Calculated properties

1. zinc-blende gallium(III) arsenide, iron interstitial, lowest-energy structure taken separately for each charge: r2SCAN defect relaxation volume in charge state +2 at EF = E_VBM 15.6 Å3, relaxation volume for q = +2, EF at the CBM 51.1 Å3, biaxial strain coefficient of the formation energy ((001) plane, tensile strain positive) in charge state +2, Fermi energy at the valence-band maximum -81 meV/%, strain sensitivity of the defect formation energy under [110] uniaxial tensile stress, signed minimum over orientations (q = +2, Fermi level at VBM) -45 meV/%, maximum strain derivative of the defect formation energy over orientations, uniaxial tension along [110], charge state +2, Fermi level at the VBM -35 meV/%
2. adsorbate-free (100) surface of Si0.5Ge0.5 with p(2×2)-ordered tilted dimers, surface Si atom (bonded to Si and 2 Ge, and to As of the adsorbate; 0.7 Å below the adsorbate-free surface's top heavy atom) beside intact adsorbed AsH3, surface concentration Γ = 0.82 nm⁻²: HSE06 ΔSCF on r2SCAN+rVV10 geometries (remark: its lab check passed, but had no case like this; one random arrangement of the alloy; at best metastable, as a reacted form is lower) BE(Si 2p3/2) relative to E_vac of the surface prior to adsorption (single-line experimental calibration) 104.75 eV, Si 2p3/2 BE shift from the substrate signal 0.53 eV